{"compound": "missing nitrogen atom near the interface of Al₀.₅Ga₀.₅N coherently grown on GaN(0001)", "system": "Al₀.₅Ga₀.₅N side of interface 1, which is the Ga-polar (0001) face of GaN, 6.0 Å in, 2 Al + 2 Ga nearest neighbours", "method": "TASK", "remark": "one site in one model; a metastable level in HSE06; the same calculation in HSE06 missed its lab check", "+3/+2 trap level above the GaN valence band edge [eV]": 0.35, "+2/+1 trap level above the GaN valence band edge [eV]": 0.06}
{"compound": "alpha-Al₂O₃", "space_group": "R3̄c", "system": "V_Al-Ge_Al pair, lowest-energy configuration for each charge state", "method": "DFT-r2SCAN", "remark": "not checked against measurements", "lowest principal value of the elastic dipole tensor for q = -2, EF = E_VBM (positive = expansive) [eV]": 1.1, "middle of the three eigenvalues of the elastic dipole P, charge state q = -2, Fermi level pinned at the VBM, P > 0 for expansion [eV]": 11.3, "elastic dipole tensor, max. principal value (q = -2, EF at VBM, > 0 for expansion) [eV]": 11.3}